Simulation summary

interstitial oxygen near the interface between amorphous Al2O3 and the underlying amorphous SiO2, in a-SiO2, 5.6 Å from interface 1, nearest neighbours 1 O + 1 Si (q = +1) and 2 Si (q = -2) / hybrid DFT (HSE06) (remark: one site in one model; not converged with the cell's size; this method missed its lab check) / vertical level above valence band of amorphous Al2O3 (charge +1 to 0): 2.10 eV / relaxation energy after the vertical transition (charge +1 to 0): 1.93 eV / mass-weighted displacement ΔQ between the charge states (+1/0): 2.5 amu^½ Å